First-principles data

| Formula | Case | Theory | Remark | Result |
|---|---|---|---|---|
| CF2 adsorbed on bare NiAl(110) | coverage 1.08 per nm², intact | r2SCAN+rVV10 | at best metastable, as a reacted form is lower in r2SCAN+rVV10 | shortest bond from adsorbate C to surface Ni 1.79 Å; largest change in C-F bond length on adsorption 0.014 Å |
| Ni(111) with adsorbed CHCHCCHCH | - | rev-vdW-DF2 | - | shortest bond from adsorbate C to surface Ni 1.89 Å; longest C-H bond length within the adsorbate 1.11 Å; longest C-C bond length within the adsorbate 1.44 Å |